Computed values

- ScRu2OsAlSi3 [#2]: r²SCAN net spin moment 0.00 μ_B/atom
- Ta13S2 [#139]: r²SCAN net spin moment 0.00 μ_B/atom